First-principles data

r2SCAN predicts that Ta8WMo2 (space group C2/m) has a free-carrier plasma frequency of 5.41 eV, an rms Fermi velocity ⟨v_F²⟩^(1/2) of 4.80 ×10⁵ m/s, a resistivity–mean free path product (ρλ) of 8.83 ×10⁻¹⁶ Ω m², a smallest principal plasma frequency of 5.21 eV, a largest intraband plasma frequency of 5.74 eV and a product of resistivity and electron mean free path along the most favourable axis of 8.18 ×10⁻¹⁶ Ω m².
r2SCAN gives Mg$_{2}$Ag$_{3}$Al (space group Cmmm) an unscreened plasma energy of the conduction electrons of 7.15 eV, a smallest eigenvalue of the unscreened plasma frequency tensor of 6.90 eV, a lowest bulk plasmon energy of 8.86 eV, a localised surface plasmon Q factor (−ε$_{1}$/ε$_{2}$) for 633 nm light of 0.24, a solar absorptivity of the opaque material of 26 % and a luminous transmittance T$_{lum}$ for a 10 nm thin film of 15 %.